r²SCAN predicts that a defect pair of substitutional F on the O site and substitutional Ti on the Hf site in monoclinic HfO2 (space group P21/c) (on the O site with 3 Hf neighbours at a mean 2.08 Å, net spin 0 μB at charge +1 and 1 μB at charge 0, in a metastable form at charge 0) (remark: the host also self-traps holes; such energies were too low in their lab check) has a vertical emission energy if radiative (hole capture at charge 0) of 1.98 eV and a vertical photoionization energy (hole release from charge +1) of 3.90 eV.